Calculated properties

## C30H30Gd2N2O16 (P-1)
r²SCAN+rVV10 results
elastic constant (C24): -0.4 GPa
elastic constant (C25): 4.2 GPa
elastic constant (C26): 9.1 GPa
elastic constant (C34): -2.7 GPa
elastic constant (C35): 2.3 GPa
elastic constant (C36): -11.3 GPa

## Ag(VO)2(PO4)2 (P21/c)
r²SCAN+U results
elastic constant (C46): -2.2 GPa